Q: What does r²SCAN give for a rhenium atom occupying a zinc lattice site in cubic ordered ZnSe0.25S0.75 in P-43m, #215 (alloy with an ordered atomic arrangement)?
A: The Bader charge of the Re atom in charge state +3 is 1.32 e, the Bader charge of the Re atom in charge state +2 is 1.18 e, the Bader charge of the Re atom in charge state +1 is 1.02 e and the Bader charge of the Re atom in charge state -1 is 0.64 e.

Task: estimate the r2SCAN+rVV10 result for Re on Bi's site in rhombohedral Bi2Se3 in R-3m.
Answer: Bader charge of the Re atom in charge state +2 1.11 e and Bader charge of the Re atom in charge state +1 1.08 e

Q: What does r²SCAN give for a rhenium atom occupying a zinc lattice site in orthorhombic ordered Mg0.5Zn0.5O in Pmc21, #26 (alloy with an ordered atomic arrangement)?
A: The Bader charge of the Re atom in charge state +4 is 2.77 e, the Bader charge of the Re atom in charge state +3 is 2.45 e, the Bader charge of the Re atom in charge state +2 is 2.03 e and the Bader charge of the Re atom in charge state 0 is 1.36 e.